Simulation summary

Within r²SCAN, SiC (P63mc) (4H polytype, in compression along [0001], other stresses relaxed) is found to have a separation of the silicon–carbon neighbours most extended by the load at 0% applied compressive strain of 1.883 angstrom, a separation of the silicon–carbon neighbours most extended by the load at 0.8% applied compressive strain of 1.881 angstrom, a separation of the silicon–carbon neighbours most extended by the load at 2% applied compressive strain of 1.877 angstrom, a separation of the silicon–carbon neighbours most extended by the load at 4% applied compressive strain of 1.872 angstrom, a separation of the silicon–carbon neighbours most extended by the load at 6% applied compressive strain of 1.867 angstrom and a separation of the silicon–carbon neighbours most extended by the load at 8% applied compressive strain of 1.862 angstrom.